Simulation summary

[PBEsol (partly with r2SCAN force constants) + T-matrix and Boltzmann transport] β-SiC, C-site Sn, neutral charge state (remark: the same calculation in r2SCAN missed its lab check; may not be converged in the phonon mesh): lattice thermal conductivity at 300 K for a defect concentration of 1 × 10¹⁷ cm⁻³ = 478 W m⁻¹ K⁻¹, phonon thermal conductivity at 300 K and a defect density of 1 × 10¹⁸ cm⁻³ = 449 W m⁻¹ K⁻¹, lattice heat conductivity for 1 × 10¹⁹ defects per cubic centimeter at 300 K = 349 W m⁻¹ K⁻¹, κ_L at 300 K with 1 × 10²⁰ defects/cm³ = 166 W m⁻¹ K⁻¹
[transition-state theory on rev-vdW-DF2//r2SCAN+rVV10] amorphous MoO3 with 4.1 OH/nm² (model of the native oxide on Mo), reaction O-H* + Mo(NtBu)2(NMe2)2 → O-Mo(NtBu)2(NMe2)* + HNMe2 (Mo(NtBu)2(NMe2)2 = bis(tert-butylimido)bis(dimethylamido)molybdenum), 1.46 nm² periodic slab, gas held at 10 Pa (remark: not checked against measurements; an upper limit; one patch of a glass that a learned potential made): Arrhenius desorption energy E_des of the gaseous product, T = 250 °C = 0.57 eV, log10(k_des/s⁻¹) of the gaseous product at 250 °C = 11.8
[transition-state theory on rev-vdW-DF2//r2SCAN+rVV10 (no better than guessing on published processes)] bare Mo(110) versus hydroxylated monoclinic ZrO2(-111), with 4.5 bridging OH per nm², initial uptake of bis(tert-butylimido)bis(dimethylamido)molybdenum with no inhibitor, precursor at 10 Pa (remark: this method missed its lab check on sticking probabilities; first steps on ideal surfaces, not a film's selectivity; the limits are for a further step that takes 1 s or no time; this approach missed its lab check on selectivity; uptake on Mo(110) may be too high): lower limit of the common logarithm of the Mo(110)-to-ZrO2 uptake-rate ratio at 250 °C = 0.2, lower limit of the common logarithm of the Mo(110)-to-ZrO2 uptake-rate ratio at 350 °C = 1.9, upper limit of log10 of the uptake rate on Mo(110) over that on ZrO2 at 250 °C = 1.9, upper limit of log10 of the uptake rate on Mo(110) over that on ZrO2 at 350 °C = 3.3
[ωB97M-V//ωB97X-D3(BJ)] gas-phase reaction TiCl4 + cyclo[CH2SiH2CH2SiH2] → Ti(CH2SiH2CH2SiH2Cl)Cl3, second reactant: a molecular model of a carbosilane ring of two Si; surface modeled: a low-k organosilicate (remark: not checked against measurements): ΔH_rxn at 298 K = -51.3 kJ/mol, Gibbs free energy of reaction at 100 °C and 1 bar = 2.7 kJ/mol, Gibbs free energy of reaction at 200 °C and 1 bar = 18.4 kJ/mol, Gibbs free energy of reaction at 300 °C and 1 bar = 34.2 kJ/mol, Gibbs free energy of reaction at 400 °C and 1 bar = 49.9 kJ/mol
[DFT (r2SCAN)] ZnO (hexagonal, P63mc) with 2.78% Br occupancy on the O site (1.2×10²¹ cm⁻³), periodic neutral impurities, r2SCAN lattice of the undoped host (remark: not checked against measurements): change in the Fermi level's height above the CBM on including SOC (rigid bands of the undoped host filled with as many electrons) = 0.001 eV
[DFT (r2SCAN)] GaAs [F-43m, No. 216], 1/2[1-10](110) slip: Burgers vector magnitude of the slip = 4.008 Å
[PBE0-D3(BJ)//ωB97X-D3(BJ)] gas-phase dissociative ionization e⁻ + SiMeF2 → SiMeF⁺ + F + 2 e⁻ (remark: not checked against measurements): thermochemical onset at 0 K = 13.85 eV
[DFT (PBEsol)] GaN(10-10) with all Ga on-top sites singly occupied by NH2 and all N on-top sites by H, band of the symmetric N-H stretch of weakly hydrogen-bonded NH2 bonded to Ga (6 modes per cell), cell covering 1.0 square nanometres (remark: not checked against measurements; rough, from few k-points): absolute IR intensity A per cell (E ∥ surface, both directions summed) = 1100 km/mol